First-principles data

elemental silicon, Pd interstitial defect (Pd$_\text{i}$), neutral by HSE (remark: rough, as an atom is too loosely held to be harmonic) -> stretching force constant between Pd and Si (the 4 nearest Si) 4.1 eV/Å², stretching force constant between Pd and Si (the 5th to 10th nearest Si) 1.0 eV/Å²